## Ta4Co3IrGe4 (R3m)
r2SCAN meta-GGA results
volume per atom: 16.7 Å3/atom